{"formula": "low-density non-crystalline InGaZnO4 (mass density 5.53 g/cm³)", "case": "In atom (bonded to 5 O and 1 H; to 6 O without the defect; 1.96 Å from the defect) at an O vacancy holding one H (charge +1; as H on metal; the missing O was bonded to 2 In and 1 Zn; nearest metals In at 2.1 Å, In at 2.1 Å, Zn at 2.7 Å, Zn at 3.6 Å and Zn at 3.6 Å)", "xc": "HSE06 on r²SCAN geometries", "remark": "such values missed their lab check, which had only other elements; a learned potential made the glass", "quadrupole coupling C_Q of ¹¹⁵In [MHz]": -123}
{"formula": "amorphous-phase In2O3", "case": "In atom (bonded to 5 O; 3.20 Å from the defect) at interstitial H (charge +1; as a hydroxyl; nearest metals In at 2.6 Å, In at 2.6 Å, In at 2.9 Å, In at 3.0 Å and In at 3.2 Å)", "xc": "DFT (r2SCAN)", "remark": "such values missed their lab check, which had only other elements; a learned potential made the glass", "quadrupole coupling C_Q of ¹¹⁵In [MHz]": 226, "field-gradient asymmetry η": 0.46}